In3NaP2Te2 [P-4m2], fixed AgIn3P2Te2 cell by HSE06 hybrid DFT → computed electronic band gap 1.68 eV
Ti2Ni3Cu3 [R32] by DFT-LDA → computed electronic band gap 0.00 eV
BiNb4Sb3Si4 [I4mm] by r2SCAN meta-GGA → computed electronic band gap 0.00 eV
AgGaOS [P2_1/c] by r2SCAN meta-GGA → computed electronic band gap 1.04 eV
Ag8Ta [I4/mmm], 6 GPa by DFT (PBEsol) → computed electronic band gap 0.00 eV
Bi3Hg4K [P4/mmm], -4.5% (001) biaxial strain, out-of-plane dimension fixed by HSE06 hybrid DFT → computed electronic band gap 0.00 eV
H7N3O2Si2 [P-1] by DD-PBE0 → computed electronic band gap 6.68 eV
Fe5Cd [Cmmm], on the lattice of Fe5Zn by DFT (PBEsol) → computed electronic band gap 0.00 eV
C5FeSe5 [C2/c] by r2SCAN0 → computed electronic band gap 3.05 eV
AlFeMgNb [F-43m] by HSE06 hybrid DFT → computed electronic band gap 0.94 eV
HfNbSe2Te2 [C2/m], -1% biaxial strain parallel to (100) by HSE06 hybrid DFT → computed electronic band gap 0.00 eV
β-SnSe [Cmcm], +3% biaxial strain in the (001) plane, other dimensions held by HSE06 hybrid DFT → computed electronic band gap 0.72 eV [expt.: unstrained SnSe (orthorhombic distorted rock salt): band gap 0.9 eV (300 K, indirect)]
InO6Sc2Ti [R3] by LAK → computed electronic band gap 0.00 eV
InIr3La2Si4 [P-4m2], 1.5 GPa by HSE06 hybrid DFT → computed electronic band gap 0.00 eV
CaCu [Pm-3m], fixed CaZn cell by HSE06 hybrid DFT → computed electronic band gap 0.00 eV
pyrochlore Bi2O7Sn2, +2% axial strain in the [110] direction by TASK → computed electronic band gap 4.05 eV [expt.: unstrained Bi2O7Sn2 (phase not stated): optical gap 2.79 eV (powder, direct-transition Tauc plot, UV-vis diffuse reflectance)]
InAl3P3Sb [Pmm2] by DFT (PBEsol) → computed electronic band gap 0.84 eV
BaHfAs2O8 [P-3m1] by DD-RSH-CAM → computed electronic band gap 7.88 eV
Al5Hf3 [Pmmm], fixed Hf3Ga5 cell by HSE06 hybrid DFT → computed electronic band gap 0.00 eV
C10H15N3S8 [P1] by DFT-LDA → computed electronic band gap 1.45 eV
ClCuLaO7V2 [P4/mmm], fixed LaCuTa2O7Cl cell by PBEsol+DMFT (remark: doubtful: differences from other cells or methods may come from unequal k-meshes, smearings or other settings) → computed electronic band gap 1.08 eV
CaCuSb2 [P4/nmm] by HSEsol → computed electronic band gap 0.00 eV
AlGa7S8 [P3m1], +2% biaxial strain parallel to (0001) by TASK → computed electronic band gap 2.24 eV
PuRu2Si2 [Fmmm] by DFT (PBEsol) (remark: not the ground state) → computed electronic band gap 0.00 eV